formula & symmetry & theory & result \\
\hline
CuAgCr2Ti2S8 & Imm2 & r2SCAN & mean bond length at the Ag site for 4-fold coordination 2.412 Å \\
Ca$_3$AgAu$_2$PSb$_2$ & Pm & PBEsol & mean bond length at the Ag site for 4-fold coordination 2.806 Å; mean bond length at the Au site for 4-fold coordination 2.804 Å \\
AgAlSSe & Cc & PBE & mean bond length at the Ag site for 4-fold coordination 2.627 Å \\
Ca3Ag2AuPSb2 & Pm & PBEsol & mean bond length at the Ag site for 4-fold coordination 2.806 Å; mean bond length at the Au site for 4-fold coordination 2.801 Å \\